First-principles data

We ran DFT-PBEsol on C on O's site in monoclinic ZrO2 (P21/c) (threefold O site, charge -2) and found that its dNN(C–Zr) is 2.03 Å, its C–Zr stretching force constant for the nearest Zr atom is 13.2 eV/Å², its d(C–Zr) for the 2nd closest Zr atom is 2.05 Å, its radial C–Zr force constant kr (2nd closest neighbouring Zr atom) is 11.5 eV/Å², its C–Zr distance (3rd nearest Zr atom) is 2.12 Å and its C–Zr stretching force constant for the 3rd nearest Zr atom is 7.6 eV/Å².